Simulation summary

We ran r2SCAN+rVV10 on a random alloy of Pb0.867Ge0.133Se (Fm-3m) and found that its mixing energy is 12.3 meV per atom, its interaction parameter Ω is 0.213 eV per shared site, its ρ is 7.85 g/cm³ and its excess volume relative to Vegard's law is 1.6 %.

When a triclinic Zr23S32(010) slab (P1, triclinic) (top layer ZrS2 (out of Zr5S8), then Zr6S7 (out of Zr6S8) and S) is calculated with r2SCAN, the work function Φ is 3.8 eV.

We ran r2SCAN on the (10-10) surface of alpha-B2O3 (P3121) (ending in BO (out of BO2) over BO, O, O, BO, B, BO2 and O, from the bulk band edges) and found that its electron affinity (EA) is 1.7 eV.

When a 6H hexagonal perovskite Ba3Cr2MoO9(11-20) slab (top layer 2 O, then O) is calculated with r2SCAN+U, the vertical relaxation of surface oxygen (negative towards the centre of the slab) is -0.20 Å.

When N substituting for Se in monoclinic scandium sesquiselenide (C2/m, monoclinic) (Wyckoff position 4i (0.26, 0, 0.75), at the chemical potential limit that most favours the defect) is calculated with r2SCAN with HSE06 band edges, the formation energy with the Fermi level at midgap is 1.40 eV.

We ran r2SCAN on a monoclinic KZn(BH4)Cl2(10-1) slab (P2_1/m, monoclinic) (top layer Cl, then H and ZnBH2) and found that its energy of occupied surface states above the valence band maximum is 0.44 eV and its tensile surface stress τ averaged over in-plane directions is 0.2 N/m.

When the (010) surface of Li2MgBr4 (Cmmm) (ending in half a plane of MgBr2 over Br, from the bulk band edges) is calculated with r2SCAN, the VBM depth below vacuum is 7.3 eV.

When monoclinic CoPd2Te6 (C2/m, monoclinic) is calculated with r2SCAN+rVV10, the exfoliation energy (E_exf) is 37.5 meV/Å^2, the E_exfoliation is 170 meV per atom, the N(EF) of the monolayer is 0.22 per eV per atom, the Φ_monolayer is 4.99 eV and the monolayer thickness between outermost atomic centers is 2.97 Å.

We ran r2SCAN with HSE06 band edges on Al substituting for Mg in post-perovskite magnesium metagermanate and found that its (+/0) defect level above the top of the valence band is 4.72 eV and its (+/0) defect level below the bottom of the conduction band is 0.01 eV.

When the Mo-P pair (Mo_W–P_Se) in 2H-tungsten(IV) selenide is calculated with r2SCAN, the (0/−) defect level above the top of the valence band is 0.07 eV.

We ran HSE06 on Sr vacancy migration in tetragonal strontium titanium oxide (charge state -2) (remark: In 80 sites r2SCAN's value is 4.28 eV, so it may not be converged with the cell's size; r2SCAN's value in the smaller cell, where this and the later corrections are taken, differs from the larger cell's by 0.20 eV; not checked against measurements) and found that its Em (second-shortest jump, 3.91 Å) is 3.88 eV.

We ran r2SCAN with HSE06 band edges on Li substituting for Sr in orthorhombic SrCa(CO3)2 (Pmc2_1, orthorhombic) (remark: further charges may be stable) and found that its ZPL of the conduction-band-to-defect transition (initial charge state 0) is 4.89 eV, its lattice relaxation energy for electron capture by the 0 charge state is 1.45 eV, its avg. phonon energy (e⁻ capture at q = 0) is 78 meV, its classical nonradiative multiphonon (NMP) barrier for electron capture in charge state 0 is 2.04 eV, its emission peak energy for radiative electron capture in charge state 0 is 3.44 eV and its full width at half maximum of the emission band at room temperature for electron capture at charge 0 is 0.83 eV.